r2SCAN+U and HSE06 run on spinel CuFeCr4S8 (remark: signs depend on the cell's orientation) finished: piezoelectric charge constant (d14) = -0.6 pC/N
r2SCAN run on Sr2(CN2)F2 in P-3m1 finished: averaged Sr self-IFC = 122 N/m, averaged C self-IFC = 855 N/m, averaged N self-IFC = 478 N/m, averaged F self-IFC = 75 N/m